{"formula": "FeC2N4H2", "sg": "Pnnm", "xc": "r2SCAN+rVV10", "theoretical density [g/cm^3]": 2.45, "energy above the lowest-energy combination of other phases [meV per atom]": 180, "crystal binding energy relative to isolated atoms [eV atom⁻¹]": 4.90}
{"formula": "LaRe2Si2 (lanthanum rhenium silicide)", "sg": "Imma", "xc": "PBE", "theoretical density [g/cm^3]": 10.11, "energy above the lowest-energy combination of other phases [meV per atom]": -31, "crystal binding energy relative to isolated atoms [eV atom⁻¹]": 6.34, "density of states at the Fermi level [per eV per atom]": 0.36, "expt.": "density 10.42 g/cm³ (single crystal, X-ray density, X-ray diffraction)"}
{"formula": "Gd-Mg-Au compound Gd3Mg2Au5", "sg": "R-3m", "xc": "PBE", "theoretical density [g/cm^3]": 11.30, "energy above the lowest-energy combination of other phases [meV per atom]": 12, "crystal binding energy relative to isolated atoms [eV atom⁻¹]": 3.70, "density of states at the Fermi level [per eV per atom]": 0.61}
{"formula": "SrHfP2", "sg": "R-3m", "xc": "r2SCAN", "theoretical density [g/cm^3]": 6.00, "energy above the lowest-energy combination of other phases [meV per atom]": -55, "density of states at the Fermi level [per eV per atom]": 0.09}
{"formula": "K2AgF6 (potassium silver fluoride)", "sg": "I4/mmm", "xc": "r2SCAN", "theoretical density [g/cm^3]": 3.52, "energy above the lowest-energy combination of other phases [meV per atom]": -38, "crystal binding energy relative to isolated atoms [eV atom⁻¹]": 3.09}
{"formula": "NaMnF5", "sg": "C2/m", "xc": "r2SCAN+U", "theoretical density [g/cm^3]": 3.05, "energy above the lowest-energy combination of other phases [meV per atom]": 26}
{"formula": "Na3LuBr6 (sodium lutetium bromide)", "sg": "P2_1/c", "xc": "PBE", "theoretical density [g/cm^3]": 3.95, "energy above the lowest-energy combination of other phases [meV per atom]": 16, "crystal binding energy relative to isolated atoms [eV atom⁻¹]": 3.25}
{"formula": "Na2CrSe2", "sg": "C2/m", "xc": "r2SCAN", "theoretical density [g/cm^3]": 3.46, "crystal binding energy relative to isolated atoms [eV atom⁻¹]": 3.15}